Relaxed structures from a DFT study of interstitial Cl at the 1/2⟨111⟩ edge dislocation in Ta (Im-3m)

They can include metastable forms and reference structures, such as a clean host or a free molecule. Learned potentials proposed many of the starting structures, and made any amorphous part.

The defect in the perfect supercell (ClTa216), relaxed in PBEsol with the first 30 atoms held:
217
Lattice="22.7373 0 0 11.3687 20.8855 4.0194 0 0 8.0389" pbc="T T T"
Ta 14.211 0 0
Ta 15.158 0 2.68
Ta 15.158 4.641 2.68
Ta 15.158 9.283 2.68
Ta 12.316 13.924 2.68
Ta 15.158 13.924 2.68
Ta 18 13.924 2.68
Ta 14.211 11.603 4.019
Ta 19.895 16.244 4.019
Ta 31.264 16.244 4.019
Ta 16.106 0 5.359
Ta 13.263 13.924 5.359
Ta 16.106 13.924 5.359
Ta 24.632 18.565 5.359
Ta 27.474 18.565 5.359
Ta 15.158 2.321 6.699
Ta 15.158 6.962 6.699
Ta 15.158 11.603 6.699
Ta 9.474 16.244 6.699
Ta 20.843 16.244 6.699
Ta 14.211 13.924 8.039
Ta 17.053 13.924 8.039
Ta 25.58 18.565 8.039
Ta 28.422 18.565 8.039
Ta 16.106 11.603 9.379
Ta 10.421 16.244 9.379
Ta 21.79 16.244 9.379
Ta 23.685 18.565 10.719
Ta 26.527 18.565 10.719
Ta 29.369 18.565 10.719
Ta 4.73 2.277 1.32
Ta 7.579 2.322 1.34
Ta 10.421 2.312 1.344
Ta 13.264 2.318 1.342
Ta 16.096 2.321 1.337
Ta 18.925 2.313 1.336
Ta 21.74 2.285 1.326
Ta 13.276 6.958 1.346
Ta 1.836 2.189 1.354
Ta 7.716 6.983 1.372
Ta 10.461 6.961 1.355
Ta 24.573 7.008 1.352
Ta 5.067 7.363 1.58
Ta 23.646 4.614 2.636
Ta 3.793 4.59 2.733
Ta 9.482 4.632 2.695
Ta 12.322 4.634 2.687
Ta 17.987 4.645 2.672
Ta 20.817 4.64 2.67
Ta 6.658 4.65 2.706
Ta 9.52 9.297 2.699
Ta 12.33 9.284 2.688
Ta 17.997 9.287 2.679
Ta 20.835 9.293 2.683
Ta 23.668 9.31 2.694
Ta 6.702 9.366 2.737
Ta 26.513 9.409 2.749
Ta 9.479 13.931 2.683
Ta 20.839 13.927 2.68
Ta 23.678 13.932 2.683
Ta 29.371 13.952 2.687
Ta 2.824 2.266 3.991
Ta 5.68 2.32 4.005
Ta 8.527 2.318 4.02
Ta 11.367 2.316 4.022
Ta 14.208 2.321 4.02
Ta 17.039 2.321 4.013
Ta 19.866 2.316 4.006
Ta 22.701 2.3 3.977
Ta 11.381 6.955 4.037
Ta 14.215 6.96 4.022
Ta 17.049 6.965 4.017
Ta 19.888 6.972 4.011
Ta 22.732 6.968 4.005
Ta 25.588 6.991 4.016
Ta 8.54 11.616 4.029
Ta 11.38 11.608 4.025
Ta 17.051 11.606 4.02
Ta 19.89 11.609 4.021
Ta 22.727 11.61 4.024
Ta 25.566 11.639 4.042
Ta 28.427 11.651 4.049
Ta 11.368 16.233 4.017
Ta 14.214 16.231 4.016
Ta 17.058 16.237 4.017
Ta 22.734 16.246 4.021
Ta 25.574 16.253 4.022
Ta 28.418 16.255 4.023
Ta 11.341 20.836 4.011
Ta 17.059 20.865 4.017
Ta 19.899 20.883 4.022
Ta 22.739 20.882 4.019
Ta 31.241 20.872 4.017
Ta 8.565 6.969 4.057
Ta 5.737 6.99 4.153
Ta 24.579 4.614 5.227
Ta 18.935 4.648 5.342
Ta 21.751 4.634 5.323
Ta 13.267 18.536 5.348
Ta 4.728 4.612 5.364
Ta 7.584 4.635 5.374
Ta 10.428 4.631 5.369
Ta 13.267 4.638 5.362
Ta 16.101 4.643 5.357
Ta 7.615 9.303 5.402
Ta 10.45 9.288 5.373
Ta 13.277 9.283 5.366
Ta 16.109 9.283 5.359
Ta 18.949 9.287 5.357
Ta 21.79 9.285 5.36
Ta 24.636 9.283 5.375
Ta 27.492 9.337 5.388
Ta 10.427 13.927 5.359
Ta 18.947 13.926 5.361
Ta 21.785 13.926 5.362
Ta 24.621 13.934 5.368
Ta 27.469 13.945 5.369
Ta 30.32 13.939 5.363
Ta 10.414 18.548 5.355
Ta 16.114 18.545 5.353
Ta 18.952 18.564 5.358
Ta 21.79 18.565 5.359
Ta 30.309 18.56 5.36
Ta 3.803 2.194 6.631
Ta 23.615 2.237 6.643
Ta 26.524 7.013 6.646
Ta 6.648 2.293 6.686
Ta 9.481 2.31 6.696
Ta 12.319 2.316 6.7
Ta 17.987 2.319 6.691
Ta 20.796 2.306 6.681
Ta 6.671 6.989 6.743
Ta 9.499 6.963 6.71
Ta 12.329 6.958 6.707
Ta 17.994 6.969 6.693
Ta 20.834 6.971 6.684
Ta 23.658 6.953 6.673
Ta 9.497 11.617 6.704
Ta 12.33 11.607 6.702
Ta 18 11.605 6.7
Ta 20.839 11.607 6.699
Ta 23.677 11.606 6.704
Ta 26.521 11.629 6.721
Ta 6.65 11.651 6.712
Ta 12.319 16.237 6.697
Ta 15.163 16.236 6.697
Ta 18.004 16.241 6.698
Ta 23.681 16.248 6.701
Ta 26.523 16.253 6.702
Ta 29.367 16.252 6.702
Ta 12.298 20.837 6.686
Ta 15.164 20.86 6.678
Ta 18.008 20.882 6.695
Ta 20.846 20.881 6.699
Ta 23.685 20.883 6.699
Ta 29.356 20.881 6.696
Ta 32.188 20.871 6.694
Ta 2.512 4.24 7.8
Ta 5.743 4.595 8.027
Ta 8.556 4.627 8.045
Ta 11.377 4.633 8.044
Ta 14.21 4.639 8.041
Ta 17.041 4.645 8.033
Ta 19.855 4.642 8.024
Ta 22.6 4.62 8.008
Ta 11.391 9.29 8.043
Ta 14.22 9.282 8.042
Ta 17.053 9.286 8.037
Ta 19.895 9.29 8.035
Ta 22.738 9.281 8.04
Ta 5.743 9.415 8.025
Ta 8.533 13.94 8.043
Ta 11.376 13.928 8.038
Ta 19.895 13.923 8.039
Ta 22.733 13.925 8.04
Ta 25.571 13.944 8.046
Ta 14.216 18.544 8.03
Ta 11.365 18.55 8.035
Ta 17.064 18.555 8.03
Ta 19.9 18.563 8.037
Ta 22.739 18.563 8.038
Ta 31.259 18.561 8.04
Ta 8.577 9.318 8.053
Ta 25.586 9.326 8.06
Ta 28.418 13.953 8.051
Cl 3.789 5.801 8.709
Ta 16.106 6.965 9.377
Ta 18.939 6.971 9.374
Ta 21.76 6.976 9.374
Ta 10.444 11.617 9.382
Ta 13.274 11.607 9.381
Ta 18.946 11.606 9.38
Ta 21.786 11.606 9.377
Ta 24.626 11.624 9.382
Ta 7.607 11.653 9.388
Ta 27.483 11.667 9.4
Ta 13.267 16.234 9.376
Ta 16.111 16.236 9.376
Ta 18.951 16.242 9.377
Ta 24.627 16.252 9.381
Ta 27.471 16.258 9.382
Ta 30.317 16.255 9.381
Ta 13.258 20.838 9.35
Ta 16.119 20.849 9.357
Ta 18.958 20.879 9.375
Ta 21.795 20.88 9.377
Ta 24.634 20.883 9.379
Ta 30.305 20.88 9.373
Ta 33.145 20.872 9.369
Ta 26.521 13.953 10.723
Ta 12.314 18.536 10.711
Ta 15.164 18.536 10.714
Ta 18.007 18.557 10.716
Ta 20.846 18.561 10.718
Ta 32.206 18.557 10.715
Ta 14.202 20.822 12.038
Ta 28.411 20.882 12.056
